Calculated properties

transition-state theory on rev-vdW-DF2//r²SCAN+rVV10 predicts that the etch step (*O)SiF3 + HF(g) + HF(g) → *OH + HF(g) + SiF4(g) (HF breaking the last Si-O back bond, with a second HF as the proton's relay; once the site has reacted with 2 HF) on amorphous SiO2 with 1.4 free OH per nm² (at the Si that starts bonded to F at 1.56, F at 1.57, F at 1.58 and O at 1.59 Å, whose 1.59 Å bond breaks, 1.45 nm² cell) (remark: r2SCAN+rVV10 missed its lab check on barriers; a lower path may exist; one patch of a glass that a learned potential made; one site of one small amorphous model; the barrier may be largely the molecule's release from another site; the surface is metastable, as it has a lower form) has a log10 of the rate constant in s⁻¹ for passage from the adsorbed state through the TS at 25 °C of -8.9, a log10 of the rate constant in s⁻¹ for passage from the adsorbed state through the TS at 250 °C of 0.2 and a log10 of the rate constant in s⁻¹ for passage from the adsorbed state through the TS at 600 °C of 5.1. transition-state theory on HSE06-D3(BJ)//r²SCAN+rVV10 predicts that the reaction C(CH3)3* → H* + CH2C(CH3)2(g) (β-hydride elimination; the group's β H atom goes to a surface As atom that is bonded to its site) at two bonded surface atoms (Ga-C(CH3)3 and bare As) on otherwise clean GaAs(111)A-2×2 (1.66 nm² cell) (remark: not checked against measurements) has a decadic logarithm of the kinetic constant for passing over the barrier, k in s⁻¹, at 400 °C of 0.5, a decadic logarithm of the kinetic constant for passing over the barrier, k in s⁻¹, at 550 °C of 2.8 and a decadic logarithm of the kinetic constant for passing over the barrier, k in s⁻¹, at 700 °C of 4.4. transition-state theory on HSE06-D3(BJ)//r²SCAN+rVV10 gives the reaction F* + H* → HF(g) (recombinative desorption) at neighbouring atoms of two dimers in one row (Ge-F and Ge-H) on (001)-(2×1) surface of Ge, clean away from the reaction site (2.56 nm² cell) (remark: r2SCAN+rVV10 missed its lab check on barriers) a decadic logarithm of the kinetic constant for passing over the barrier, k in s⁻¹, at 300 °C of -1.7, a decadic logarithm of the kinetic constant for passing over the barrier, k in s⁻¹, at 400 °C of 0.5 and a decadic logarithm of the kinetic constant for passing over the barrier, k in s⁻¹, at 500 °C of 2.2. transition-state theory on r²SCAN+rVV10 gives the reaction OMe* + H* → MeOH (ligand's removal by adsorbed hydrogen; following MeOH → OMe* + H*) on bare Co(0001) (0.84 nm² cell) (remark: not checked against measurements) a log10 of the rate constant in s⁻¹ from the start of the path at 100 °C of -7.4, a log10 of the rate constant in s⁻¹ from the start of the path at 200 °C of -2.9, a log10 of the rate constant in s⁻¹ from the start of the path at 300 °C of 0.1 and a log10 of the rate constant in s⁻¹ from the start of the path at 400 °C of 2.2. transition-state theory on HSE06-D3(BJ)//r²SCAN+rVV10 predicts that the reaction SiH3Cl(g) → SiH2Cl* + H* (dissociative adsorption) at two top atoms that face each other across a trough (bare Si and bare Si) on H-terminated Si(110) except at the reaction site (1.25 nm² cell) (remark: r2SCAN+rVV10 missed its lab check on barriers) has a common logarithm of the rate constant in s⁻¹ for the adsorbed reactant to cross the barrier at 800 °C of 11.4 and a common logarithm of the rate constant in s⁻¹ for the adsorbed reactant to cross the barrier at 1000 °C of 11.5. transition-state theory on r²SCAN+rVV10 gives the reaction O-H* + AlMe3 → O-AlMe2* + CH4 (first ligand exchange) on AlN(10-10) with every surface Al capped by one OH and every surface N by one H (0.93 nm² cell) (remark: this method missed its lab check on barriers) a lg(k/s⁻¹) for passage over the barrier from the adsorbed state at 100 °C of 4.8, a lg(k/s⁻¹) for passage over the barrier from the adsorbed state at 200 °C of 6.5, a lg(k/s⁻¹) for passage over the barrier from the adsorbed state at 300 °C of 7.6 and a lg(k/s⁻¹) for passage over the barrier from the adsorbed state at 400 °C of 8.4. transition-state theory on RPBE//r²SCAN+rVV10 gives the reaction WF4* → WF3* + F* (further dissociation; following WF6 → WF5* + F* and then WF5* → WF4* + F*; the grafted W is bonded to four W of the surface) on clean tungsten (110) surface (1.13 nm² cell) (remark: not checked against measurements) a decadic logarithm of the kinetic constant for passing over the barrier, k in s⁻¹, at 100 °C of 3.0, a decadic logarithm of the kinetic constant for passing over the barrier, k in s⁻¹, at 200 °C of 5.1, a decadic logarithm of the kinetic constant for passing over the barrier, k in s⁻¹, at 300 °C of 6.5 and a decadic logarithm of the kinetic constant for passing over the barrier, k in s⁻¹, at 400 °C of 7.4. transition-state theory on ωB97M-V//r²SCAN+rVV10 gives the reaction Ga(CH3)3(g) → Ga(CH3)2* + CH3* (dissociative adsorption; Ga(CH3)2 goes to the N atom and CH3 to the In atom) at two bonded surface atoms (bare In and bare N) on bare InN(11-20) (1.40 nm² cell) (remark: r2SCAN+rVV10 missed its lab check on barriers; a barrierless path may exist) a common logarithm of the rate constant in s⁻¹ for the adsorbed reactant to cross the barrier at 400 °C of 12.2. transition-state theory on HSE06-D3(BJ)//r²SCAN+rVV10 gives the etch step (*N)(*O)2SiF + HF(g) + H2O(g) → (*N)(*O)SiF2 + *OH + H2O(g) (HF breaking the Si-O back bond, with H2O as the proton's relay) on a-Si2N2O slab carrying 1.7 NH2, 3.4 OH and 3.4 NH per nm² of surface (at the Si that starts bonded to F at 1.59, O at 1.62, O at 1.62 and N at 1.70 Å, whose 1.62 Å bond breaks, 1.18 nm² cell) (remark: r2SCAN+rVV10 missed its lab check on barriers; a higher saddle may lie on the way; a lower path may exist; its edge-sharing tetrahedra may be unusually reactive; one patch of a glass that a learned potential made; one site of one small amorphous model; the surface is metastable, as it has a lower form) a log10 of the rate constant in s⁻¹ for passage from the adsorbed state through the TS at 25 °C of -26.9, a log10 of the rate constant in s⁻¹ for passage from the adsorbed state through the TS at 250 °C of -10.4 and a log10 of the rate constant in s⁻¹ for passage from the adsorbed state through the TS at 600 °C of -1.6. transition-state theory on rev-vdW-DF2//r²SCAN+rVV10 predicts that the reaction O-ZnEt* + H2O → O-Zn(OH)* + C2H6 (co-reactant's ligand exchange; following O-H* + ZnEt2 → O-ZnEt* + C2H6; the grafted Zn is bonded to one O and two OH of the surface) on hydroxylated α-Al2O3(0001) with 15.3 bridging OH per nm² (1.37 nm² cell) (remark: r2SCAN+rVV10 missed its lab check on barriers; the reference surface relaxed to a lower form) has a lg(k/s⁻¹) for passage over the barrier from the adsorbed state at 300 °C of 1.3 and a lg(k/s⁻¹) for passage over the barrier from the adsorbed state at 400 °C of 3.0. transition-state theory on rev-vdW-DF2//r²SCAN+rVV10 gives the reaction O-H* + AlMe2Cl → O-AlMeCl* + CH4 (first ligand exchange) on a-HfO2 (6.7 OH/nm²) (1.19 nm² cell) (remark: r2SCAN+rVV10 missed its lab check on barriers; one patch of a glass that a learned potential made; other bonds change too) a lg(k/s⁻¹) for passage over the barrier from the adsorbed state at 100 °C of 4.7, a lg(k/s⁻¹) for passage over the barrier from the adsorbed state at 200 °C of 6.4, a lg(k/s⁻¹) for passage over the barrier from the adsorbed state at 300 °C of 7.4 and a lg(k/s⁻¹) for passage over the barrier from the adsorbed state at 400 °C of 8.2. transition-state theory on HSE06-D3(BJ)//r²SCAN+rVV10 gives the ligand transfer F* + Hhfac → hfac* + HF, which hands hfac to a top Al atom (originally bonded to 5 F) on α-AlF3, (11-20) surface (1.39 nm² cell) (remark: r2SCAN+rVV10 missed its lab check on barriers) a lg(k/s⁻¹) at 150 °C, reactant already adsorbed of -2.8, a lg(k/s⁻¹) at 250 °C, reactant already adsorbed of 0.4 and a lg(k/s⁻¹) at 350 °C, reactant already adsorbed of 2.5. transition-state theory on rev-vdW-DF2//r²SCAN+rVV10 predicts that the etch step *PH2 + *PH → *P + PH3(g) (PH3 forming from PH2 and a neighbouring PH; once the site has reacted with 3 HF) on adsorbate-free GaP(110) (1.25 nm² cell) (remark: not checked against measurements; the initial surface may have a lower form; the products lie above the transition state) has a lg(k/s⁻¹) for surmounting the energy barrier at 25 °C of 2.3, a lg(k/s⁻¹) for surmounting the energy barrier at 250 °C of 6.9 and a lg(k/s⁻¹) for surmounting the energy barrier at 600 °C of 9.4. transition-state theory on RPBE//r²SCAN+rVV10 predicts that the etch step (*N)2(*NH)Si(OH) + HCl(g) → (*N)2(*NH)SiCl + H2O(g) (HCl replacing OH) on β-Si3N4(0001) with 6.0 NH2 and 6.0 NH per nm² (1.50 nm² cell) (remark: r2SCAN+rVV10 missed its lab check on barriers; a higher saddle may lie on the way; a proton is already shared or passed in the adsorbed state) has a log10 of the rate constant in s⁻¹ for passage from the adsorbed state through the TS at 25 °C of -25.8, a log10 of the rate constant in s⁻¹ for passage from the adsorbed state through the TS at 250 °C of -9.0 and a log10 of the rate constant in s⁻¹ for passage from the adsorbed state through the TS at 600 °C of 0.0. transition-state theory on RPBE//r²SCAN+rVV10 gives the reaction NH3 → NH2* + H* (dissociative adsorption) on clean nickel (111) surface (0.83 nm² cell) (remark: r2SCAN+rVV10 missed its lab check on barriers) a common logarithm of the rate constant in s⁻¹ for the adsorbed reactant to cross the barrier at 400 °C of 2.6. transition-state theory on HSE06-D3(BJ)//r²SCAN+rVV10 gives the reaction TiCl4 → TiCl3* + Cl* (dissociative adsorption) on bare ZrO2(-111) (monoclinic) (1.33 nm² cell) (remark: r2SCAN+rVV10 missed its lab check on barriers) a lg(k/s⁻¹) for passage over the barrier from the adsorbed state at 100 °C of 8.5, a lg(k/s⁻¹) for passage over the barrier from the adsorbed state at 200 °C of 9.3, a lg(k/s⁻¹) for passage over the barrier from the adsorbed state at 300 °C of 9.8 and a lg(k/s⁻¹) for passage over the barrier from the adsorbed state at 400 °C of 10.2.